## Ba2MgSi2O7 in C2/c, Si on Mg's site
r²SCAN with HSE06 band edges results
zero-phonon line (ZPL) for hole capture at q = 0: 4.46 eV
relaxation energy for hole capture in charge state 0: 1.80 eV
mean phonon energy ħω for hole capture at q = 0: 64 meV
S (Huang–Rhys, lower bound) for h⁺ capture at q = 0: 28.2
classical activation energy for non-radiative capture of a hole by the defect with charge 0: 0.98 eV
PL band maximum ħω_max for radiative capture of a VBM hole in charge state 0: 2.65 eV

## monoclinic samarium iodate in P21/c, oxygen-site vacancy (V_O), reduced coordinates (0.23, 0.21, 0.83), position 4e
r²SCAN with HSE06 band edges results
remark: further charges may be stable
zero-phonon line (ZPL) for electron capture at q = +1: 2.91 eV
relaxation energy E_rel (electron capture, initial charge +1): 0.97 eV
mean phonon energy ħω for electron capture at q = +1: 54 meV
classical electron capture barrier ΔE_b (initial charge +1): 0.98 eV
free-to-bound emission peak (radiative electron capture, initial q = +1): 1.94 eV
spectral width of the emission at T = 300 K (e⁻ capture, initial q = +1): 0.61 eV

## K2Ca6Si4O15 in P2/c, K on Ca's site, site 2e at 0 0.7 0.25
r²SCAN with HSE06 band edges results
remark: further charges may be stable
zero-phonon line (ZPL) for electron capture at q = 0: 5.26 eV
relaxation energy E_rel (electron capture, initial charge 0): 1.36 eV
mean phonon energy ħω for electron capture at q = 0: 67 meV
HR factor S, lower limit (e⁻ capture, charge state 0): 20.2
classical electron capture barrier ΔE_b (initial charge 0): 2.78 eV
free-to-bound emission peak (radiative electron capture, initial q = 0): 3.89 eV

## scheelite-type calcium selenate, calcium-site vacancy (V_Ca)
r²SCAN with HSE06 band edges results
remark: further charges may be stable
zero-phonon line (ZPL) for electron capture at q = -1: 3.78 eV
relaxation energy E_rel (electron capture, initial charge -1): 1.36 eV
mean phonon energy ħω for electron capture at q = -1: 61 meV
HR factor S, lower limit (e⁻ capture, charge state -1): 22.2
classical electron capture barrier ΔE_b (initial charge -1): 1.08 eV
free-to-bound emission peak (radiative electron capture, initial q = -1): 2.42 eV